Simulation summary

Crystal & Space group & Theory & Result \\
\hline
CeRu2P2 & I4/mmm & r2SCAN meta-GGA & L* value 77; a* -2; CIELAB yellow-blue coordinate b* 4; metric chroma C*$_{ab}$ 5 \\
MnP4 & Cc & r2SCAN meta-GGA & elastic tensor component C$_{44}$ 97.7 GPa; elastic tensor component C$_{55}$ 113 GPa; elastic tensor component C$_{66}$ 172 GPa; elastic tensor component C$_{15}$ -18.3 GPa; elastic tensor component C$_{25}$ 15.9 GPa; elastic tensor component C$_{35}$ -17.7 GPa \\
YIr$_{2}$GaB & Cmcm & r2SCAN meta-GGA & average Bader volume of Y 14.8 Å^3; average Bader volume of Ir 22.3 Å^3; average Bader volume of Ga 12.7 Å^3; average Bader volume of B 9.4 Å^3 \\
BaSrIr2 & Amm2 & r2SCAN meta-GGA & L* value 70; a* -1; CIELAB yellow-blue coordinate b* 0.00; metric chroma C*$_{ab}$ 1 \\
zinc-blende magnesium sulphide & - & r2SCAN meta-GGA & electron DOS mass m$_{de}$ 0.28 m_0; conduction band effective density of states N$_{c}$ at 300 K 3.7e+18 per cm³; CB1–CB2 separation 4.28 eV; hole mass 1.6 m_0; valence-band density-of-states effective mass 6.2 m_0; effective density of states at the valence band edge at 300 K 3.9e+20 per cm³ \\
Cu$_{7}$Sn & Fm-3m & r2SCAN meta-GGA & wavelength of the reflectance dip 480 nm; reflectance at the local minimum of the reflection spectrum 55 % \\
HfTiSbAs & P-3m1 & r2SCAN meta-GGA & (ρλ)_max (worst transport axis) 50.0 ×10⁻¹⁶ Ω m² \\
BaCa$_{2}$Mg$_{9}$ & R-3m & r2SCAN meta-GGA & elastic tensor component C$_{11}$ 56.5 GPa; elastic tensor component C$_{12}$ 17.3 GPa; elastic tensor component C$_{13}$ 16.4 GPa; elastic tensor component C$_{33}$ 62.1 GPa; elastic tensor component C$_{44}$ 21.2 GPa; elastic tensor component C$_{14}$ 3.7 GPa \\